[r2SCAN] NbAs (space group Pnma, No. 62): absorption cross section per unit volume of a small sphere in water from 400 to 700 nm = 12 μm²/μm³, absorption cross section per unit volume of a small sphere in water from 700 to 1350 nm = 4.8 μm²/μm³
[r2SCAN] CaAgGe (space group Imm2): absorption cross section per unit volume of a small sphere in water from 400 to 700 nm = 9.9 μm²/μm³, absorption cross section per unit volume of a small sphere in water from 700 to 1350 nm = 4.1 μm²/μm³
[r2SCAN] CuIrCa3 (space group Pmmn, No. 59): absorption cross section per unit volume of a small sphere in water from 400 to 700 nm = 23 μm²/μm³, absorption cross section per unit volume of a small sphere in water from 700 to 1350 nm = 7.4 μm²/μm³
[r2SCAN] AuPd4La2Sb3 (space group P-4m2, No. 115): absorption cross section per unit volume of a small sphere in water from 400 to 700 nm = 19 μm²/μm³, absorption cross section per unit volume of a small sphere in water from 700 to 1350 nm = 7.6 μm²/μm³
[r2SCAN] Pt4Pd3Nb (space group I4/mmm, No. 139): absorption cross section per unit volume of a small sphere in water from 400 to 700 nm = 11 μm²/μm³, absorption cross section per unit volume of a small sphere in water from 700 to 1350 nm = 2.6 μm²/μm³
[r2SCAN] Ga4RhSr (space group Cmcm, No. 63): absorption cross section per unit volume of a small sphere in water from 400 to 700 nm = 17 μm²/μm³, absorption cross section per unit volume of a small sphere in water from 700 to 1350 nm = 3.7 μm²/μm³
[r2SCAN] AgMg5Y (space group Cmcm, No. 63): absorption cross section per unit volume of a small sphere in water from 400 to 700 nm = 15 μm²/μm³, absorption cross section per unit volume of a small sphere in water from 700 to 1350 nm = 3.2 μm²/μm³
[r2SCAN] Au3Mg (space group I4/mmm, No. 139): absorption cross section per unit volume of a small sphere in water from 400 to 700 nm = 24 μm²/μm³, absorption cross section per unit volume of a small sphere in water from 700 to 1350 nm = 1.9 μm²/μm³
[r2SCAN] RhNiHfSc (space group F-43m, No. 216): absorption cross section per unit volume of a small sphere in water from 400 to 700 nm = 18 μm²/μm³, absorption cross section per unit volume of a small sphere in water from 700 to 1350 nm = 9.4 μm²/μm³
[r2SCAN] Nb4BSe5 (space group C2/m): absorption cross section per unit volume of a small sphere in water from 400 to 700 nm = 15 μm²/μm³, absorption cross section per unit volume of a small sphere in water from 700 to 1350 nm = 3.4 μm²/μm³
[r2SCAN] Ti4Zr (space group I4/m, No. 87): absorption cross section per unit volume of a small sphere in water from 400 to 700 nm = 15 μm²/μm³, absorption cross section per unit volume of a small sphere in water from 700 to 1350 nm = 4.8 μm²/μm³
[r2SCAN] Sn2Mg2LaCa (space group P-3m1, No. 164): absorption cross section per unit volume of a small sphere in water from 400 to 700 nm = 14 μm²/μm³, absorption cross section per unit volume of a small sphere in water from 700 to 1350 nm = 5.8 μm²/μm³
[r2SCAN] Bi2In8Ag (space group C2/m, No. 12): absorption cross section per unit volume of a small sphere in water from 400 to 700 nm = 7.3 μm²/μm³, absorption cross section per unit volume of a small sphere in water from 700 to 1350 nm = 2.0 μm²/μm³
[r2SCAN] ZnMg2La (space group Cmcm, No. 63): absorption cross section per unit volume of a small sphere in water from 400 to 700 nm = 20 μm²/μm³, absorption cross section per unit volume of a small sphere in water from 700 to 1350 nm = 3.6 μm²/μm³
[r2SCAN] CuGaAl4 (space group C2/m): absorption cross section per unit volume of a small sphere in water from 400 to 700 nm = 4.9 μm²/μm³, absorption cross section per unit volume of a small sphere in water from 700 to 1350 nm = 1.3 μm²/μm³
[r2SCAN] In5PdNiSr (space group Imm2, No. 44): absorption cross section per unit volume of a small sphere in water from 400 to 700 nm = 17 μm²/μm³, absorption cross section per unit volume of a small sphere in water from 700 to 1350 nm = 4.0 μm²/μm³
[r2SCAN] Al2ZnPd2Sc (space group P-3m1, No. 164): absorption cross section per unit volume of a small sphere in water from 400 to 700 nm = 22 μm²/μm³, absorption cross section per unit volume of a small sphere in water from 700 to 1350 nm = 4.9 μm²/μm³
[r2SCAN] ZnZr4C2Sb (space group P-6m2, No. 187): absorption cross section per unit volume of a small sphere in water from 400 to 700 nm = 18 μm²/μm³, absorption cross section per unit volume of a small sphere in water from 700 to 1350 nm = 6.0 μm²/μm³
[r2SCAN] In5RhPr (space group P4/mmm, No. 123): absorption cross section per unit volume of a small sphere in water from 400 to 700 nm = 14 μm²/μm³, absorption cross section per unit volume of a small sphere in water from 700 to 1350 nm = 5.0 μm²/μm³
[r2SCAN] TiHf3C2Se2 (space group P3m1, No. 156): absorption cross section per unit volume of a small sphere in water from 400 to 700 nm = 20 μm²/μm³, absorption cross section per unit volume of a small sphere in water from 700 to 1350 nm = 5.6 μm²/μm³
[r2SCAN] VTiCu6Se8 (space group P-4m2, No. 115): absorption cross section per unit volume of a small sphere in water from 400 to 700 nm = 8.8 μm²/μm³, absorption cross section per unit volume of a small sphere in water from 700 to 1350 nm = 2.1 μm²/μm³
[r2SCAN] Mg3Y3C (space group Fd-3m, No. 227): absorption cross section per unit volume of a small sphere in water from 400 to 700 nm = 24 μm²/μm³, absorption cross section per unit volume of a small sphere in water from 700 to 1350 nm = 5.6 μm²/μm³
[r²SCAN+rVV10] P (space group Pmna, No. 53): absorption cross section per unit volume of a small sphere in water from 400 to 700 nm = 4.3 μm²/μm³, absorption cross section per unit volume of a small sphere in water from 700 to 1350 nm = 1.1 μm²/μm³
[r2SCAN] Sc6CSb2 (space group Fm-3m): absorption cross section per unit volume of a small sphere in water from 400 to 700 nm = 15 μm²/μm³, absorption cross section per unit volume of a small sphere in water from 700 to 1350 nm = 10 μm²/μm³
[r2SCAN] FeMoSb (space group F-43m, No. 216): absorption cross section per unit volume of a small sphere in water from 400 to 700 nm = 9.2 μm²/μm³, absorption cross section per unit volume of a small sphere in water from 700 to 1350 nm = 2.3 μm²/μm³
[r2SCAN] Ru3YSi7 (space group R-3c, No. 167): absorption cross section per unit volume of a small sphere in water from 400 to 700 nm = 8.9 μm²/μm³, absorption cross section per unit volume of a small sphere in water from 700 to 1350 nm = 7.4 μm²/μm³
[r2SCAN] Sc3Hf3TaN8 (space group R-3m): absorption cross section per unit volume of a small sphere in water from 400 to 700 nm = 4.8 μm²/μm³, absorption cross section per unit volume of a small sphere in water from 700 to 1350 nm = 30 μm²/μm³
[r2SCAN] Mo2As3 (space group C2/m): absorption cross section per unit volume of a small sphere in water from 400 to 700 nm = 8.7 μm²/μm³, absorption cross section per unit volume of a small sphere in water from 700 to 1350 nm = 4.5 μm²/μm³
[r2SCAN] RhMgY (space group P-62m, No. 189): absorption cross section per unit volume of a small sphere in water from 400 to 700 nm = 16 μm²/μm³, absorption cross section per unit volume of a small sphere in water from 700 to 1350 nm = 4.6 μm²/μm³
[r2SCAN] WNb (space group Cmmm, No. 65): absorption cross section per unit volume of a small sphere in water from 400 to 700 nm = 12 μm²/μm³, absorption cross section per unit volume of a small sphere in water from 700 to 1350 nm = 4.3 μm²/μm³
[r2SCAN] BaSrBiO4 (space group I4mm): absorption cross section per unit volume of a small sphere in water from 400 to 700 nm = 3.0 μm²/μm³, absorption cross section per unit volume of a small sphere in water from 700 to 1350 nm = 24 μm²/μm³
[r2SCAN] Ti3GeN (space group Cmcm): absorption cross section per unit volume of a small sphere in water from 400 to 700 nm = 15 μm²/μm³, absorption cross section per unit volume of a small sphere in water from 700 to 1350 nm = 5.4 μm²/μm³